When Pca2₁ Hf₀.₇₅Zr₀.₂₅O₂ with 3.12% Sr on cation sites, compensated by vacancies on 1.56% of O sites (unstressed, one Hf₂₃Zr₈SrO₆₃ special quasi-random structure, single-domain, long axis labelled 1, positive 3 along the polarization relative to the fluorite parent phase) is calculated with HSE06 (remark: not checked against measurements), the C11 is 356 GPa, the C22 is 393 GPa, the C33 is 391 GPa, the C23 is 126 GPa, the C13 is 104 GPa and the C12 is 136 GPa.
When polar orthorhombic Hf₀.₅Zr₀.₅O₂ (space group 29) with a cation-site Ti fraction of 9.38% (unstressed, one Zr₁₅Hf₁₄Ti₃O₆₄ special quasi-random structure, single-domain, long axis labelled 1, positive 3 along the polarization relative to the fluorite parent phase) is calculated with r²SCAN+rVV10 (remark: not checked against measurements), the C11 is 280 GPa, the C22 is 374 GPa, the C33 is 365 GPa, the C23 is 106 GPa, the C13 is 59 GPa and the C12 is 95 GPa.